Simulation summary

clean monoclinic ZrO2(-111) surface, Ti atom (in C9H21O3Ti; bonded to 3 O, and to 2 O of the surface) of reacted Ti(OiPr)4 (split into C9H21O3Ti (on O and Zr) and C3H7O (on Zr)), coverage 0.56 per nm² | HSE06 ΔSCF on r²SCAN+rVV10 geometries (remark: not checked against measurements; other products may be lower; less sure, as electrons probably drifted into a level that the hole pulls down; less sure for a transition metal in a compound) | core-level Ti 2p3/2 binding-energy shift (relative to Ti bonded to 4 O in gaseous Ti(OiPr)4): 0.39 eV
bare TiN (100) substrate, surface Ti atom (bonded to H and 5 N, and to B of the adsorbate; 0.1 Å below the adsorbate-free surface's top heavy atom; one of 2 alike) beside intact adsorbed BH3, coverage 0.86 per nm² | r²SCAN ΔSCF on r²SCAN+rVV10 geometries (remark: its lab check passed, but had no case like this) | core-level Ti 2p3/2 binding-energy shift (relative to the substrate's own line): 0.10 eV | initial-state part of the Ti 2p3/2 shift (relative to the substrate's own line): 0.18 eV | final-state (screening) part of the Ti 2p3/2 shift (relative to the substrate's own line): -0.08 eV
bare TiO2 rutile (110) surface, surface Ti atom (bonded to 4 O, and to 2 F of the adsorbate; 1.2 Å below the adsorbate-free surface's top heavy atom; Ti-O 1.82 to 2.00 Å, Ti-adsorbate F 1.87 to 2.13 Å) beside reacted MoF6 (split into F4MoO (with O from the slab, on O and Ti) and 2 × F (on Ti)), coverage 0.87 per nm² | HSE06 ΔSCF on r²SCAN+rVV10 geometries (remark: its lab check passed, but had no case like this; other products may be lower; less sure, as electrons probably drifted into a level that the hole pulls down; less sure for a transition metal in a compound) | core-level Ti 2p3/2 binding-energy shift (relative to the substrate's own line): 0.57 eV
HfO2 (amorphous, 6.7 surface OH per nm²), Ti atom (bonded to 4 F, and to 2 O of the surface) of intact adsorbed TiF4, coverage 0.84 per nm² | PBEsol ΔSCF on r²SCAN+rVV10 geometries (remark: not checked against measurements; one small patch, and a learned potential made the glass; partly dissociated, with a bond stretched by over 18%; a bond of the surface opens; less sure, as electrons probably drifted into a level that the hole pulls down; less sure for a transition metal in a compound) | core-level Ti 2p3/2 binding-energy shift (relative to Ti bonded to 4 F in gaseous TiF4): -3.64 eV
Ru(0001) slab with an ordered (2×2) overlayer of O adatoms in threefold hcp positions (¼ monolayer), Ti atom (bonded to 4 Br, and to O and 2 Ru of the surface) of intact adsorbed TiBr4, coverage 0.99 per nm² | r²SCAN ΔSCF on r²SCAN+rVV10 geometries (remark: not checked against measurements; partly dissociated, with a bond stretched by over 18%; at best metastable, as a reacted form is lower; a bond of the surface opens; less sure for a transition metal in a compound) | core-level Ti 2p3/2 binding-energy shift (relative to Ti bonded to 4 Br in gaseous TiBr4, after adding the adsorbate-free surface's work function): -3.63 eV | initial-state part of the Ti 2p3/2 shift (relative to Ti bonded to 4 Br in gaseous TiBr4, after adding the adsorbate-free surface's work function): -0.43 eV | final-state (screening) part of the Ti 2p3/2 shift (relative to Ti bonded to 4 Br in gaseous TiBr4, after adding the adsorbate-free surface's work function): -3.20 eV
Ir(111)-(2×2) with 0.25 ML of O in fcc sites, Ti atom (bonded to 4 F, and to O of the surface) of intact adsorbed TiF4, coverage 0.98 per nm² | PBEsol ΔSCF on r²SCAN+rVV10 geometries (remark: not checked against measurements; partly dissociated, with a bond stretched by over 18%; a bond of the surface opens; less sure for a transition metal in a compound) | core-level Ti 2p3/2 binding-energy shift (relative to Ti bonded to 4 F in gaseous TiF4, after adding the adsorbate-free surface's work function): -5.16 eV
bare (001) surface of C54-TiSi2, surface Ti atom (bonded to 8 Si, and to F of the adsorbate; 0.1 Å above the adsorbate-free surface's top heavy atom) beside reacted SiMe3F (split into C3H9Si (on Si and Ti) and F (on Ti)), coverage 0.64 per nm² | PBEsol ΔSCF on r²SCAN+rVV10 geometries (remark: its lab check passed, but had no case like this; the thin slab distorts; the surface is metastable, as it has a lower form; other products may be lower) | core-level Ti 2p3/2 binding-energy shift (relative to the substrate's own line): 1.08 eV
(2×1)-reconstructed Si0.5Ge0.5(100) with each dimer atom capped by a single H, Ti atom (in C9H21O3Ti; bonded to 3 O, and to Si of the surface) of the adsorbed product of the step Si-H* + Ti(OiPr)4 → Si-Ti(OiPr)3* + iPrOH, coverage 0.82 per nm² | PBEsol ΔSCF on r²SCAN+rVV10 geometries (remark: not checked against measurements; one random arrangement of the alloy; the product may have lower forms; less sure, as electrons probably drifted into a level that the hole pulls down; less sure for a transition metal in a compound) | core-level Ti 2p3/2 binding-energy shift (relative to Ti bonded to 4 O in gaseous Ti(OiPr)4): -1.24 eV
bare MgO(100), Ti atom (in Cl3Ti; bonded to 3 Cl, and to 2 O of the surface) of the adsorbed product of the step TiCl4 → TiCl3* + Cl*, coverage 0.71 per nm² | PBEsol ΔSCF on r²SCAN+rVV10 geometries (remark: not checked against measurements; the product may have lower forms; less sure, as electrons probably drifted into a level that the hole pulls down; less sure for a transition metal in a compound) | core-level Ti 2p3/2 binding-energy shift (relative to Ti bonded to 4 Cl in gaseous TiCl4): -3.22 eV